Simulation summary

Compound, Symmetry, Case, Theory, Remark, Lowest optical phonon at the zone centre (negative if imaginary) [cm⁻¹]
orthorhombic CdZn2S2Se, C222, -, HISS, -, 36.72
orthorhombic Ti4N, Cmmm, -, DFT-r2SCAN, -, 72.85
Ba2LaRuO6, P-1, at 4 GPa, DFT-r2SCAN, not the ground state, 51.47
orthorhombic Y2ScInN4, Cmmm, -, DFT-PBEsol, -, 86.04
hexagonal Ni2CuSn, P6_3/mmc, -, DFT-PBEsol, -, 51.17
trigonal Ti2W3C2N3, P3m1, -, DFT-PBEsol, -, 77.91
PdGe2, Pnnm, -, HSE12s, -, 55.00
rhombohedral YAl2CNO, R-3m, -, MACE-MPA-0 (machine-learned potential), -, 88.59
tetragonal TiRu4Al3, I4/mmm, -, MACE-MPA-0 (machine-learned potential), -, 133.5
hexagonal K3AgTe, P6_3/m, -, SevenNet-l3i5 (machine-learned potential), -, -26.91
trigonal CoAuCu, P3m1, -, DFT-HSE06, -, 71.07
InGa2AlSb4, P-42m, -1% biaxial strain in the (001) plane, optB88-vdW, -, 36.04